First-principles data

r2SCAN run on trigonal strontium ruthenium oxide SrRu₂O₆ (P3̄1m, No. 162), (112̄2) surface plane finished: surface energy per unit area = 0.90 J m⁻²
r2SCAN run on rhombohedral Mg-V-Rh-Al compound Mg₂V₂Rh₅Al (R3̄m, No. 166), (0001) surface plane finished: surface energy per unit area = 1.43 J m⁻²
r2SCAN+rVV10 run on B6Sb (R-3m), (10-14) surface finished: surface energy per unit area = 1.86 J m⁻²
r2SCAN run on tetragonal Nb-V-In-Sn compound Nb₂V₄InSn (P4/mmm, No. 123), (103) surface plane finished: surface energy per unit area = 2.08 J m⁻²
r2SCAN run on cubic manganese nickel arsenide MnNiAs (F4̄3m, No. 216), (331) surface plane finished: surface energy per unit area = 1.45 J m⁻²
r2SCAN run on cubic magnesium scandium oxide MgSc₂O₄ (Fd3̄m, No. 227), (100) surface plane finished: surface energy per unit area = 1.30 J m⁻²
r2SCAN run on tetragonal NiMo₂B₂, (111) surface plane, non-spin-polarized finished: surface energy per unit area = 3.35 J m⁻²
r2SCAN+U run on rhombohedral W₂Cr₂InO₃F₉ (R32, No. 155), (112̄6) surface plane (remark: may be polar) finished: surface energy per unit area = 1.07 J m⁻²
r2SCAN run on monoclinic nickel beryllium silicide Ni₂BeSi (P2₁, No. 4), (100) surface plane, non-spin-polarized finished: surface energy per unit area = 2.03 J m⁻²
r2SCAN+rVV10 run on tetragonal sodium barium tin telluride Na₂BaSnTe₄ (I4̄2m, No. 121), (211) surface plane finished: surface energy per unit area = 0.40 J m⁻²
r2SCAN run on CaF2-type CoSi₂, (111) surface plane, non-spin-polarized finished: surface energy per unit area = 1.67 J m⁻²
r2SCAN run on orthorhombic KCN (Pmmn, No. 59), (111) surface plane finished: surface energy per unit area = 0.19 J m⁻²
PBEsol run on monoclinic P₃N₅ (P2₁/c, No. 14), (100) surface plane finished: surface energy per unit area = 0.89 J m⁻²
r2SCAN+rVV10 run on rhombohedral Tl₂Pm₃Ca₃ON (R3m, No. 160), (112̄0) surface plane finished: surface energy per unit area = 1.13 J m⁻²
r2SCAN run on monoclinic Hf-Co-Pd compound Hf₄CoPd₁₁ (C2/m, No. 12), (001) surface plane finished: surface energy per unit area = 1.76 J m⁻²
r2SCAN run on cubic titanium iron cobalt silicide TiFeCoSi (F4̄3m, No. 216), (111) surface plane finished: surface energy per unit area = 2.73 J m⁻²